Relaxed structures from a DFT study of Al on Hf's site next to Y on Zr's site in HfZrO4 (Pc); polar orthorhombic phase, Hf and Zr in alternate (001) planes

They can include metastable forms, forms that only their symmetry keeps from distorting, and reference structures, such as a clean host or a free molecule. Many lattices were held, and may come from another functional. Learned potentials proposed many of the starting structures, and made any amorphous part.

A supercell with the defect (1 Al, 23 Hf, 96 O, 1 Y and 23 Zr atoms, charge -1, net moment 1 μB), relaxed in HSE06:
144
Lattice="-5.2731 -10.1022 5.0861 -5.25 5.0511 -10.1482 5.2808 -5.0511 -10.1641" pbc="T T T"
Zr -0.112 -1.145 -17.818
O -1.377 -4.856 -16.487
O -1.376 0.193 -16.542
O -0.704 -2.184 -15.972
Hf -2.452 -6.205 -15.222
Hf 0.186 -3.862 -15.244
Hf -2.422 -1.158 -15.246
Al -4.836 -8.965 -14.97
O -1.189 -4.866 -13.968
O -3.811 -0.191 -13.971
O -1.182 0.185 -13.994
O -3.81 -5.233 -13.926
O -4.54 -7.937 -13.39
O -1.917 -7.224 -13.428
O -4.547 -2.874 -13.413
O 0.681 -2.881 -13.434
O -1.925 -2.168 -13.435
Zr -5.38 -6.26 -12.653
Zr -0.147 -6.234 -12.689
Zr -2.769 -3.858 -12.672
Zr 2.484 -3.893 -12.734
Zr -0.142 -1.181 -12.706
Zr -2.789 1.188 -12.699
Zr -2.739 -8.898 -12.649
O 3.689 -5.054 -11.589
O -4.023 -10.282 -11.404
O -1.384 -9.941 -11.418
O -4.036 -5.231 -11.381
O 1.151 -5.199 -11.415
O -1.427 -4.871 -11.402
O -4.031 -0.181 -11.411
O -1.406 0.182 -11.429
O -3.337 -7.9 -10.853
O -0.73 -7.259 -10.884
O -3.341 -2.847 -10.87
O 2.019 -2.849 -10.882
O -5.972 -2.2 -10.857
O -0.689 -2.199 -10.891
O -3.348 2.217 -10.9
O -5.96 -7.248 -10.836
Hf 2.834 -6.215 -10.177
Hf -2.435 -1.171 -10.157
Hf -2.435 -11.287 -10.14
Hf -5.058 -8.929 -10.139
Hf 0.193 -8.926 -10.148
Hf -2.437 -6.226 -10.127
Hf -5.082 -3.879 -10.13
Hf 0.19 -3.871 -10.148
Hf -5.071 1.171 -10.149
O 4.21 -4.846 -9.039
O -3.835 -10.298 -8.876
O -1.246 -9.852 -8.916
O -3.811 -5.222 -8.871
O 1.487 -5.202 -8.901
O -6.452 -4.876 -8.866
O -1.159 -4.873 -8.889
O -3.8 -0.175 -8.891
O -6.423 0.178 -8.875
O -1.174 0.17 -8.911
O -1.957 -12.339 -8.41
O 0.724 -7.894 -8.363
O 3.365 -7.194 -8.351
O 0.737 -2.845 -8.383
O -1.912 -2.193 -8.374
O -4.535 2.209 -8.381
O -4.535 -7.931 -8.336
O -7.169 -7.248 -8.341
O -1.926 -7.212 -8.32
O -4.556 -2.867 -8.344
O -7.209 -2.175 -8.309
Y -0.095 -11.323 -7.616
Zr -2.756 -8.944 -7.6
Zr 2.504 -8.885 -7.602
Zr -5.419 -6.245 -7.601
Zr -0.139 -6.237 -7.598
Zr -8.124 -3.874 -7.557
Zr -2.784 -3.86 -7.597
Zr 2.51 -3.855 -7.632
Zr -5.425 -1.193 -7.596
Zr -0.153 -1.186 -7.618
Zr -2.785 1.188 -7.611
O -1.419 0.159 -6.372
O -4.051 -10.287 -6.321
O 1.285 -10.217 -6.277
O -1.425 -10.004 -6.262
O -4.056 -5.234 -6.324
O 1.224 -5.211 -6.344
O -6.711 -4.882 -6.31
O -1.42 -4.878 -6.329
O -4.052 -0.18 -6.339
O -9.41 -5.151 -6.233
O -3.344 -7.913 -5.79
O 1.905 -7.857 -5.806
O -0.723 -7.272 -5.811
O -5.986 -7.246 -5.793
O 1.924 -2.862 -5.799
O -3.376 -2.848 -5.817
O -6.035 -2.219 -5.794
O -0.726 -2.22 -5.845
O -3.362 2.193 -5.814
O -8.76 -2.801 -5.733
O -0.681 -12.661 -5.649
Hf -5.085 -8.913 -5.079
Hf 0.193 -8.924 -5.053
Hf -7.733 -6.222 -5.055
Hf -2.45 -6.233 -5.071
Hf -5.094 -3.877 -5.062
Hf 0.183 -3.865 -5.061
Hf -2.444 -1.183 -5.082
Hf -2.486 -11.263 -4.995
O -1.184 0.149 -3.874
O -3.823 -10.27 -3.804
O -1.171 -9.943 -3.787
O -9.042 -5.174 -3.786
O -3.814 -5.227 -3.808
O -6.439 -4.878 -3.798
O -1.183 -4.9 -3.815
O -3.84 -0.201 -3.827
O -4.556 -7.927 -3.279
O -7.191 -7.235 -3.278
O -1.915 -7.247 -3.285
O -4.569 -2.87 -3.281
O 0.696 -2.888 -3.27
O -1.915 -2.227 -3.34
O -1.944 -12.242 -3.201
Zr -2.77 -8.912 -2.516
Zr -5.41 -6.242 -2.526
Zr -0.153 -6.238 -2.528
Zr -2.782 -3.856 -2.53
Zr -0.165 -1.155 -2.493
O -1.424 -4.888 -1.255
O -4.04 -10.298 -1.249
O -1.412 -9.918 -1.235
O -4.054 -5.236 -1.249
O -3.347 -7.894 -0.763
O -3.377 -2.827 -0.757
O -5.994 -7.271 -0.734
O -0.74 -2.249 -0.734
Hf -2.451 -11.285 0.019
Hf -5.08 -8.941 -0.007
Hf -2.459 -6.231 0.021
O -3.774 -5.153 1.244
O -3.824 -10.36 1.311
O -4.498 -8.016 1.698
